Computed values

Task: estimate the r2SCAN result for Cu2MgSe4Sn in No. 82.
Answer: G 23 GPa and Young's modulus of elasticity 60 GPa

Task: estimate the PBEsol result for the N5Ti4 (1 0 0) surface in No. 87.
Answer: E_surf 1.5 J m-2

Q: What does r²SCAN+rVV10 give for CuGeLi2 in No. 216?
A: The elongation of the Wulff shape is 1, the flatness of the minimum-surface-energy crystal shape is 1, the dominant facet family's share of the equilibrium crystal shape (ECS) area is 98 %, the average surface energy of the equilibrium crystal shape is 0.844 J m-2, the E_f of a 5 nm nanoparticle is -0.228 eV per atom and the sphericity Ψ of the equilibrium particle shape is 0.86.

Q: What does r²SCAN+rVV10 give for S4SiSr2 in No. 11?
A: The minimum energy separation to the next conduction band for states near the CBM is 0.37 eV, the smallest principal value of the conduction-band effective mass tensor is 0.54 m0, the heaviest principal electron mass is 1.69 m0, the magnitude of the exchange splitting of the conduction band edge is 0.00 eV, the splitting between the lowest and next conduction bands at the conduction band minimum is 0.46 eV and the minimum splitting between the top two valence bands near the VBM is 0.06 eV.

Task: estimate the r2SCAN result for the GeScTa (0 0 1) surface in No. 129.
Answer: E_surf 1.1 J m-2

Task: estimate the r²SCAN+rVV10 result for the ordered Hf0.25Ti0.75 (10-10) surface in No. 194.
Answer: E_surf 2.3 J m-2

When Al2O3 (amorphous) is measured, the electron affinity is 3 eV.
Q: What does band alignment in G0W0 (on r²SCAN's bands) give for the (0001) surface of sapphire (Al2O3) (remark: about 0.6 eV more on a face of like energy)?
A: The ionisation energy of the most stable surface (G₀W₀) is 8.60 eV and the electron affinity χ of the lowest-energy surface from G_0W_0 is -1.11 eV.

Q: What does PBEsol give for CoFeSi in No. 62?
A: The atomic volume is 10 A^3/atom.

Task: estimate the r²SCAN+D4 result for C8F12PtS4 in No. 14.
Answer: G 5 GPa and Young's modulus of elasticity 12 GPa

Q: What does HSE06 give for CdGaSSb in No. 160?
A: The calculated bandgap is 0.9 eV.

Task: estimate the HSE06 result for AgBC4N4 in No. 215.
Answer: calculated smallest direct gap 6.09 eV

Task: estimate the HSE06 result for La2O6PdZn in No. 148.
Answer: net magnetization 0.0 Bohr magnetons per atom

Task: estimate the r2SCAN result for AlPt7 in No. 225.
Answer: net magnetization 0.0 Bohr magnetons per atom

Q: What does r2SCAN give for Ag2F4Pd in No. 139?
A: The atomic volume is 15 A^3/atom.

Q: What does r²SCAN+rVV10 give for the Ag3Sb4Te8 (10-11) surface in No. 166?
A: The E_surf is 0.4 J m-2.

Q: What does LDA give for tau-B6Co20Ti3 (compare: mixture)?
A: The calculated E_g (LDA) is 0.00 eV.

Q: What does r²SCANh give for AuLi12Pa3Se16 in No. 5?
A: The net magnetization is 0.0 Bohr magnetons per atom.

Q: What does r2SCAN give for C3Hf2Ta2 in No. 12 (remark: with spin-orbit coupling)?
A: The E_compound − E_competing phases is 43 meV/atom.

Q: What does revTPSS give for MgRh3 in Imm2?
A: The atomic volume is 14 A^3/atom.

Q: What does r²SCAN+rVV10, from the elastic constants give for AlMg2Pt in No. 194?
A: The v_L (polycrystal) is 5.25 km s⁻¹, the S-wave velocity V_S of the polycrystalline aggregate is 3.00 km s⁻¹ and the elastic Debye temperature is 381 K.

Task: estimate the HSE06 result for orthorhombic GeSr2 in No. 62.
Answer: calculated smallest direct gap 0.81 eV and calculated band gap with SOC 0.81 eV

Task: estimate the r2SCAN result for Hf15O32Tc in No. 1.
Answer: bulk modulus K 218 GPa

Q: What does r2SCAN give for AlAs2Zr6 in No. 189?
A: The elongation of the Wulff shape is 1.01, the flatness of the minimum-surface-energy crystal shape is 1, the dominant facet family's share of the equilibrium crystal shape (ECS) area is 42 %, the average surface energy of the equilibrium crystal shape is 1.76 J m-2, the E_f of a 5 nm nanoparticle is -0.548 eV per atom and the sphericity Ψ of the equilibrium particle shape is 0.97.

Task: estimate the r2SCAN result for Gd2MnAl4Si2 in I4/mmm (remark: the magnetic order is undecided).
Answer: highest magnetic moment on any atom 7.16 μB, net magnetization 0.87 T, absolute value of the spin polarization at E_F 13 % and E(lowest non-FM order) − E(FM) -33 meV per magnetic atom

Q: What does r2SCAN give for the Al6CrLu17O36 (-1 1 1) surface in No. 1 (remark: may be polar)?
A: The E_surf is 1.8 J m-2.

Q: What does r²SCAN+U give for sarcopside-type Ni3O8P2 in No. 14?
A: The G is 63 GPa and the Young's modulus of elasticity is 160 GPa.

As measured, Gd2O3 (Ia-3) has a formation enthalpy of -1819.6 kJ/mol, or -3.7718 eV/atom (298.15 K).
Q: What does r2SCAN give for hexagonal Gd2O3 in No. 164?
A: The heat of formation is -3.7 eV per atom.

Task: estimate the r2SCAN result for the DyO3Rh (2 1 0) surface in No. 62.
Answer: E_surf 2.1 J m-2

Q: What does HSE06 give for LiTaTeO6 in R3?
A: The heat of formation is -1.9 eV per atom.

Task: estimate the r²SCAN+rVV10 result for MgHgSe2 in P-4m2.
Answer: heat of formation -0.8 eV per atom

Q: What does r²SCAN+rVV10 give for InMgPt in No. 216?
A: The atomic volume is 21 A^3/atom.

Q: What does r2SCAN give for Ni15O16 in No. 166 (remark: the magnetic order is undecided)?
A: The highest magnetic moment on any atom is 1.59 μB, the net magnetization is 0.00 T, the absolute value of the spin polarization at E_F is 100 % and the E(lowest non-FM order) − E(FM) is -127 meV per magnetic atom.